{"formula": "a C dangling bond (backed by three Si, a C adatom over a second-layer C) near the interface of SiO2 on the polar faces of 4H-SiC", "case": "0.5 Å into the amorphous SiO2 from interface 1, the Si face, (0001), of 4H-SiC against SiO2, total charge +1, reaction: among the atoms of C-H + H on an anion, a step that breaks C-H and C-H and forms C-C, Si-C and H-H", "xc": "HISS + transition-state theory with a kT/h prefactor", "remark": "one path at one site in one model; a more direct path may be much lower; more than one step, with one saddle converged; the same calculation in HSE06 missed its lab check", "base-10 logarithm of the zero-point-corrected forward rate in s⁻¹ at 125 °C": -25.2, "base-10 logarithm of the zero-point-corrected forward rate in s⁻¹ at 400 °C": -9.4}
{"formula": "a Si dangling bond (backed by three O) near the interface of SiO2 on Si0.5Ge0.5(001) strained to Si", "case": "3.6 Å into the amorphous SiO2 from interface 2, total charge 0, reaction: Si-F + H2O → Si-OH + HF", "xc": "r2SCAN + transition-state theory with a kT/h prefactor", "remark": "one path at one site in one model; not checked against measurements", "base-10 logarithm of the zero-point-corrected forward rate in s⁻¹ at 125 °C": -1.3, "base-10 logarithm of the zero-point-corrected forward rate in s⁻¹ at 400 °C": 4.7}
{"formula": "near-interface Si dangling bond with two Si and one Ge back-bonds in the HfO2/SiO2/Si-strained Si0.5Ge0.5(001) stack", "case": "0.5 Å into the Si0.5Ge0.5 from interface 1, the upper (001) face of Si0.5Ge0.5 against SiO2, total charge 0, reaction: Si-H → bare Si + H in a nearby bond", "xc": "r2SCAN + transition-state theory with a kT/h prefactor", "remark": "one path at one site in one model; the same calculation in HSE06 missed its lab check", "base-10 logarithm of the zero-point-corrected forward rate in s⁻¹ at 125 °C": -17.2, "base-10 logarithm of the zero-point-corrected forward rate in s⁻¹ at 400 °C": -4.7}
{"formula": "dangling bond on an O atom bonded to two Hf, near the interface between amorphous HfO2 and 1L MoS2", "case": "1.2 Å into the amorphous HfO2 from interface 1, total charge 0, reaction: O-H → bare O + H on a nearby anion", "xc": "HISS + transition-state theory with a kT/h prefactor", "remark": "one path at one site in one model; not checked against measurements", "base-10 logarithm of the zero-point-corrected forward rate in s⁻¹ at 125 °C": 2.3, "base-10 logarithm of the zero-point-corrected forward rate in s⁻¹ at 400 °C": 6.9}
{"formula": "unbroken Hf-O bond near the interface of monoclinic HfO2(001) on top of amorphous SiO2", "case": "0.3 Å into the monoclinic HfO2 from interface 1, total charge 0, reaction: Hf-O + H2S → Hf-SH + H-O", "xc": "HISS + transition-state theory with a kT/h prefactor", "remark": "one path at one site in one model; not checked against measurements", "base-10 logarithm of the zero-point-corrected forward rate in s⁻¹ at 125 °C": 3.5, "base-10 logarithm of the zero-point-corrected forward rate in s⁻¹ at 400 °C": 7.5, "decadic logarithm of the ZPVE-corrected rate constant of the reverse reaction in s⁻¹ at 125 °C": 7.2, "decadic logarithm of the ZPVE-corrected rate constant of the reverse reaction in s⁻¹ at 400 °C": 9.7}
{"formula": "SiO2 on (001)-oriented Si", "case": "Si dangling bond (backed by three Si, a centre of the Pb family) near the interface, 0.9 Å into the Si from interface 1, total charge 0, reaction: Si-H + HF → Si-F + H2", "xc": "HISS + transition-state theory with a kT/h prefactor", "remark": "one path at one site in one model; not checked against measurements", "base-10 logarithm of the zero-point-corrected forward rate in s⁻¹ at 125 °C": -6.3, "base-10 logarithm of the zero-point-corrected forward rate in s⁻¹ at 400 °C": 1.8, "decadic logarithm of the ZPVE-corrected rate constant of the reverse reaction in s⁻¹ at 125 °C": -17.9, "decadic logarithm of the ZPVE-corrected rate constant of the reverse reaction in s⁻¹ at 400 °C": -5.1}
{"formula": "Ge dangling bond backed by two Si and one Ge near the interface of SiO2 on relaxed Si0.25Ge0.75(001)", "case": "0.9 Å into the Si0.25Ge0.75 from interface 1, total charge -1, reaction: Ge-H + H in a bond of the channel → bare Ge + H2", "xc": "HISS + transition-state theory with a kT/h prefactor", "remark": "one path at one site in one model; the bonds that change differ from those named; the same calculation in HSE06 missed its lab check", "base-10 logarithm of the zero-point-corrected forward rate in s⁻¹ at 125 °C": 6.3, "base-10 logarithm of the zero-point-corrected forward rate in s⁻¹ at 400 °C": 9.2, "decadic logarithm of the ZPVE-corrected rate constant of the reverse reaction in s⁻¹ at 125 °C": 1.1, "decadic logarithm of the ZPVE-corrected rate constant of the reverse reaction in s⁻¹ at 400 °C": 6.2}
{"formula": "a Ge dangling bond (backed by two Ge and one O) near the interface of Al2O3 on Ge(001)", "case": "0.9 Å into the Ge from interface 1, the upper (001) face of Ge against Al2O3, total charge 0, reaction: Ge• + HF → Ge-F + H", "xc": "RPBE + transition-state theory with a kT/h prefactor", "remark": "one path at one site in one model; the released atom ends up bonded, not free; a carrier stays in the bands, so the reacting atoms have another charge; not checked against measurements", "base-10 logarithm of the zero-point-corrected forward rate in s⁻¹ at 125 °C": 2.7, "base-10 logarithm of the zero-point-corrected forward rate in s⁻¹ at 400 °C": 7.1}
{"formula": "regular Si-Ge bond near the interface of SiO2 on Ge(001)", "case": "0.2 Å into the amorphous SiO2 from interface 2, total charge 0, reaction: Si-Ge + H2O → Si-OH + H-Ge", "xc": "RPBE + transition-state theory with a kT/h prefactor", "remark": "one path at one site in one model; not checked against measurements", "base-10 logarithm of the zero-point-corrected forward rate in s⁻¹ at 125 °C": 2.8, "base-10 logarithm of the zero-point-corrected forward rate in s⁻¹ at 400 °C": 7.1, "decadic logarithm of the ZPVE-corrected rate constant of the reverse reaction in s⁻¹ at 125 °C": 2.9, "decadic logarithm of the ZPVE-corrected rate constant of the reverse reaction in s⁻¹ at 400 °C": 7.2}
{"formula": "unsaturated Ga bond with As_2O back-bonds near the interface of Al2O3 on cation-terminated In0.5Ga0.5As(001)", "case": "0.5 Å into the In0.5Ga0.5As from interface 2, the lower cation-terminated (001) face of In0.5Ga0.5As against Al2O3, total charge 0, reaction: Ga• + H2S → Ga-SH + H", "xc": "HISS + transition-state theory with a kT/h prefactor", "remark": "one path at one site in one model; the dangling bond's spin starts on another atom; the released atom ends up bonded, not free; not checked against measurements", "base-10 logarithm of the zero-point-corrected forward rate in s⁻¹ at 125 °C": 2.2, "base-10 logarithm of the zero-point-corrected forward rate in s⁻¹ at 400 °C": 6.8}
{"formula": "a regular Si-N bond near the interface of nitrided SiO2 on Si0.75Ge0.25(110) strained to Si", "case": "0.2 Å into the amorphous SiO2 from interface 1, total charge 0, reaction: Si-N + H2 → Si-H + H-N", "xc": "HSE06 + transition-state theory with a kT/h prefactor", "remark": "one path at one site in one model; may include a change elsewhere in the stack; not checked against measurements", "base-10 logarithm of the zero-point-corrected forward rate in s⁻¹ at 125 °C": -0.2, "base-10 logarithm of the zero-point-corrected forward rate in s⁻¹ at 400 °C": 5.4, "decadic logarithm of the ZPVE-corrected rate constant of the reverse reaction in s⁻¹ at 125 °C": -9.6, "decadic logarithm of the ZPVE-corrected rate constant of the reverse reaction in s⁻¹ at 400 °C": -0.2}